compound  space group  functional  La 5d orbital occupancy per atom  centre of gravity of the occupied La 5d states with respect to the Fermi energy [eV]  La 4f orbital occupancy per atom  centre of gravity of the occupied La 4f states with respect to the Fermi energy [eV]  Y 4d orbital occupancy per atom  centre of gravity of the occupied Y 4d states with respect to the Fermi energy [eV]
Sn3Rh4YLa2  P-4m2  r2SCAN  2.0  -2.21  0.2  -1.69  2.1  -2.34